{"compound": "W₃Si₄", "space_group": "I4/mmm", "method": "r2SCAN meta-GGA", "Fermi-level DOS including spin-orbit effects [per eV per atom]": 0.15, "cohesive energy including spin-orbit coupling [eV per atom]": 6.16}
{"compound": "La₂Ir₅Ga₄", "space_group": "Fmmm", "method": "r2SCAN meta-GGA", "Fermi-level DOS including spin-orbit effects [per eV per atom]": 0.45}
{"compound": "LaPtSb", "space_group": "P63/mmc", "method": "r²SCAN+rVV10", "Fermi-level DOS including spin-orbit effects [per eV per atom]": 0.23}
{"compound": "Cu₂AuSiS₄", "space_group": "I4̄2m", "method": "r2SCAN meta-GGA", "Fermi-level DOS including spin-orbit effects [per eV per atom]": 0.78}
{"compound": "Pt₇Al₃", "space_group": "C2/m", "method": "r2SCAN meta-GGA", "Fermi-level DOS including spin-orbit effects [per eV per atom]": 0.40, "cohesive energy including spin-orbit coupling [eV per atom]": 5.46}
{"compound": "V₂Ir₃Pt", "space_group": "Cmmm", "method": "r2SCAN meta-GGA", "Fermi-level DOS including spin-orbit effects [per eV per atom]": 0.64, "cohesive energy including spin-orbit coupling [eV per atom]": 6.12}
{"compound": "Co₂Pt₇", "space_group": "Fmmm", "method": "r2SCAN meta-GGA", "Fermi-level DOS including spin-orbit effects [per eV per atom]": 0.82, "cohesive energy including spin-orbit coupling [eV per atom]": 5.14}
{"compound": "MgAu₆Ga", "space_group": "P4/mmm", "method": "r2SCAN meta-GGA", "Fermi-level DOS including spin-orbit effects [per eV per atom]": 0.36}